Compound & Symmetry & System & Theory & Result \\
\hline
ZnCd$_{2}$SSe$_{2}$ & P3m1 & - & r²SCAN & crystallographic density D$_{x}$ 6.435 g/cm^3; ⟨d$_{NN}$⟩ 2.710 Å; cell length a 3.869 Å; c 9.557 Å; ⟨d⟩ from the Zn site to its 6 NNs 2.648 Å \\
La$_{2}$Ir$_{3}$Ga & R$\bar{3}$m & - & r²SCAN & crystallographic density D$_{x}$ 13.36 g/cm^3; ⟨d$_{NN}$⟩ 2.745 Å; cell length a 5.708 Å; c 12.22 Å; ⟨d⟩ from the La site to its 16 NNs 3.246 Å \\
Ca2AgSn & P4/mmm & - & r²SCAN & crystallographic density D$_{x}$ 4.815 g/cm^3; ⟨d$_{NN}$⟩ 3.226 Å; cell length a 3.633 Å; c 8.016 Å; ⟨d⟩ from the Ag site to its 8 NNs 3.193 Å \\
Pt$_{2}$CuGe & Cmmm & - & GGA-PBEsol & crystallographic density D$_{x}$ 15.49 g/cm^3; ⟨d$_{NN}$⟩ 2.666 Å; cell length a 5.567 Å; b 7.037 Å; c 2.881 Å; ⟨d⟩ from the Ge site to its 12 NNs 2.721 Å \\
YScB$_{4}$ & Pmma & 2/2 superlattice & r²SCAN & crystallographic density D$_{x}$ 4.398 g/cm^3; ⟨d$_{NN}$⟩ 2.086 Å; cell length a 3.219 Å; b 3.706 Å; c 11.21 Å; average distance from Sc to its 12 nearest neighbors 2.605 Å \\
Pb$_{2}$TiSe$_{2}$S$_{2}$ & Fmm2 & - & r²SCAN & crystallographic density D$_{x}$ 5.315 g/cm^3; ⟨d$_{NN}$⟩ 2.485 Å; cell length a 8.850 Å; b 11.32 Å; c 8.537 Å; ⟨d⟩ from the Pb site to its 4 NNs 2.943 Å \\
WVC2 & P31m & - & r²SCAN & crystallographic density D$_{x}$ 10.25 g/cm^3; ⟨d$_{NN}$⟩ 2.022 Å; cell length a 5.096 Å; c 5.593 Å; mean radius of the first coordination shell around the vanadium site 2.060 Å \\
Rb2TeSOF4 & Cm & - & r²SCAN & crystallographic density D$_{x}$ 3.863 g/cm^3; ⟨d$_{NN}$⟩ 2.169 Å; cell length a 11.38 Å; b 6.204 Å; c 5.151 Å; β angle of the conventional unit cell 93.06 ° \\